First-principles data

Pd5PtSb2 [Pbam, no. 55] / r2SCAN / mean imaginary part of the interband dielectric function from 800 to 2500 nm 19
Ca2SnAs2 [P4/mbm] / r²SCAN+rVV10 / mean imaginary part of the interband dielectric function from 800 to 2500 nm 28
Y2MgRh4Ge3 [P-4m2] / r2SCAN / mean imaginary part of the interband dielectric function from 800 to 2500 nm 33
Hf5Rh3 [P4/mmm, no. 123] / r2SCAN / mean imaginary part of the interband dielectric function from 800 to 2500 nm 36
Pd6AgZn [P4/mmm, no. 123] / r2SCAN / mean imaginary part of the interband dielectric function from 800 to 2500 nm 33
Pd5AgAs [P4/mmm, no. 123] / r2SCAN / mean imaginary part of the interband dielectric function from 800 to 2500 nm 52
Zr3Pd4Ge2Si2 [Immm, no. 71] / r2SCAN / mean imaginary part of the interband dielectric function from 800 to 2500 nm 33
LaCuGa2Al [I-4m2, no. 119] / r2SCAN / mean imaginary part of the interband dielectric function from 800 to 2500 nm 29